Calculated properties

We ran HSE06+D3(BJ) on C26H26Br2N2Te3 (P-1) and found that its electron effective mass m* is 1.72 m₀.

When C2I4O2Pt2 (C2/c) (at 2 GPa) is calculated with r²SCAN+D3(BJ) (remark: doubtful), the electron effective mass m* is 1.40 m₀.

When tetragonal AgBGeS4 (I-4) is calculated with vdW-DF-cx, the electron effective mass m* is 0.39 m₀.

When rhombohedral MnS (R-3m) is calculated with r²SCAN+rVV10, the electron effective mass m* is 1.34 m₀.

We ran HSE06+D3 on monoclinic C5H5NO3S (P21/c) (at 3 GPa) and found that its electron effective mass m* is 1.70 m₀.

When tetragonal CsBe4As3 (P4/mmm) (uniaxial strain ∥ [001]: -1.5%) is calculated with mBEEF, the electron effective mass m* is 0.25 m₀.

We ran PBEsol on chalcopyrite CuBSe2 (I-42d) (at 3 GPa) and found that its electron effective mass m* is 0.41 m₀.

When tetragonal NaInS2 (I-42d) is calculated with PBEsol, the electron effective mass m* is 0.27 m₀.

When rhombohedral LaH2Br (R-3m) is calculated with rev-vdW-DF2, the electron effective mass m* is 2.90 m₀.

When monoclinic NaLiV2Se3S (C2/m) (+3% (001) biaxial strain) is calculated with r²SCAN, the electron effective mass m* is 0.89 m₀.

We ran LDA on orthorhombic ZnPb3O4 (Amm2) and found that its electron effective mass m* is 0.53 m₀.

When trigonal ordered CdS0.5Se0.5 (P3m1) (+1.12% [11-20]/[1-100] shear strain) is calculated with LDA, the electron effective mass m* is 0.07 m₀.

When Cu6V2S4TeSe3 (Cm) is calculated with PBEsol (remark: doubtful), the electron effective mass m* is 1.46 m₀.

When trigonal CaHfN2O8 (P-3) is calculated with r²SCAN (remark: doubtful), the electron effective mass m* is 3.37 m₀.

When C6H18BGaO (P21/c) (at 0.5 GPa) is calculated with rVV10, the electron effective mass m* is 0.88 m₀.

When YAl2GaN4 (Cmmm) (on the lattice of ScAl2GaN4) is calculated with PBEsol, the electron effective mass m* is 0.40 m₀.

We ran HSE06 on cubic BaSnHf2O6 (Fm-3m) and found that its electron effective mass m* is 0.36 m₀.

We ran AM05 on monoclinic GaLuO3 (P2/m) and found that its electron effective mass m* is 0.45 m₀.

We ran rVV10 on C6Al2Cl10N2S4 (P-1) (at 1 GPa) (remark: doubtful) and found that its electron effective mass m* is 1.70 m₀.

When monoclinic BaCa5O6 (C2/m) is calculated with HSE06 (remark: doubtful), the electron effective mass m* is 0.54 m₀.

When monoclinic CsNa2TaSe3O (Cm) is calculated with HLE17, the electron effective mass m* is 1.59 m₀.

We ran LDA on trigonal Bi2Te3 (P-3m1) (+2% (0001) biaxial strain) and found that its electron effective mass m* is 0.10 m₀. Measurements on unstrained Bi2Te3 (tetradymite, R-3m) find an electron mass of 0.58 m_e (density-of-states).

When hexagonal SnC (P63mc) is calculated with optB88-vdW, the electron effective mass m* is 0.10 m₀.

When tetragonal Mg2Hg2ZnSe5 (I-4m2) is calculated with r²SCAN, the electron effective mass m* is 0.11 m₀.